{"formula": "CuPtAgAl", "sg": "F-43m", "xc": "GGA-PBEsol", "lowest zone-centre optic mode frequency (negative when imaginary) [cm^-1]": 118.5}
{"formula": "Ag1 Na2 O2 Rb1", "sg": "#58", "xc": "GGA-PBEsol", "static k value": 9.5}
{"formula": "As3 Cd3 S2 Sc3 Se1", "sg": "#8", "xc": "rVV10+SOC", "volume [Å³/atom]": 28.1}
{"formula": "Cd1 K1 Li1 S2", "sg": "#156", "xc": "PET-MAD-S 1.6 (machine-learned potential)", "Voigt–Reuss–Hill shear modulus [GPa]": 20.56, "isotropic Young's modulus in the Voigt–Reuss–Hill (VRH) scheme [GPa]": 52.01, "elastic constant C11 [GPa]": 65.98, "elastic constant C12 [GPa]": 25.45, "elastic constant C13 [GPa]": 22.17, "elastic constant C33 [GPa]": 60.66}
{"formula": "AlInSbBi", "sg": "Pmm2", "case": "-1.6% biaxial strain in the (010) plane", "xc": "PET-OMAD-S+D3(BJ) (machine-learned potential)", "remark": "without LO-TO splitting", "highest optical phonon frequency at Γ [cm^-1]": 313}
{"formula": "Cd3 Hg1 Te6 Zn2", "sg": "#156", "xc": "MVS", "harmonic average of the effective mass of holes over crystal directions [m_e]": 0.359}
{"formula": "Cr3Si-type Mo3Pt", "xc": "PET-OMAD-S (machine-learned potential)", "Voigt–Reuss–Hill shear modulus [GPa]": 97.90, "isotropic Young's modulus in the Voigt–Reuss–Hill (VRH) scheme [GPa]": 261.9, "elastic constant C11 [GPa]": 474.4, "elastic constant C12 [GPa]": 165.8, "elastic constant C44 [GPa]": 71.58, "highest zone-center phonon frequency of the computed cell [cm^-1]": 245.7}
{"formula": "Ba1 Ni1 Zn1", "sg": "#194", "xc": "MACE-MPA-0 (machine-learned potential)", "Voigt–Reuss–Hill shear modulus [GPa]": 15.88, "isotropic Young's modulus in the Voigt–Reuss–Hill (VRH) scheme [GPa]": 41.55, "elastic constant C11 [GPa]": 60.34, "elastic constant C12 [GPa]": 34.93, "elastic constant C13 [GPa]": 23.92, "elastic constant C33 [GPa]": 46.43}
{"formula": "Ti3S3Se2Te", "sg": "R3", "case": "at 1 GPa", "xc": "r2SCAN+D3(BJ)", "volumetric change [%]": -2.799}
{"formula": "Fe4Pd3Pt", "sg": "C222", "xc": "EAM (force field)", "B_0 [GPa]": 181}
{"formula": "Ge2 Si1 Sn1", "sg": "#156", "xc": "GGA-PBEsol", "lowest zone-centre optic mode frequency (negative when imaginary) [cm^-1]": 33.32}
{"formula": "Ge3 Si1", "sg": "#115", "case": "ε_[001] = +3%, uniaxial", "xc": "r²SCAN", "calculated E_gap [eV]": 0.34}
{"formula": "Cr3N", "sg": "P6322", "xc": "r²SCAN", "crystal density [g/cc]": 7.055, "average nearest-neighbour interatomic distance [Å]": 1.903, "length of lattice vector a [Å]": 4.634, "unit-cell parameter c [Å]": 4.303, "mean distance between the chromium site and the 2 closest atoms [Å]": 1.903}
{"formula": "MnNi5", "sg": "Cmmm", "xc": "PBEsol+DMFT", "maximum PM-phase persistent d-shell moment [μB]": 3.485, "largest instantaneous d-shell magnetic moment [μB]": 3.656}
{"formula": "Cd2 Hg1 Se3", "sg": "#156", "xc": "GGA-PBEsol", "remark": "without LO-TO splitting", "highest optical phonon frequency at Γ [cm^-1]": 187}
{"formula": "KBiSTe", "sg": "R3m", "xc": "LDA", "m_e* [m_e]": 0.16}